Computed values

one manganese atom on an unsupported 1H-WSe2 monolayer with a pair of selenium vacancies stacked directly above one another in the two faces, adsorbed state, relaxed by r2SCAN+rVV10 (remark: this method missed its lab check) → vertical distance from the sheet midplane 1.95 angstrom
isolated Ir atom on suspended defect-free single-layer 2H-WSe2, strained 6% biaxially in tension, adsorbed state, relaxed by r2SCAN+rVV10 (remark: this method missed its lab check) → vertical distance from the sheet midplane 1.17 angstrom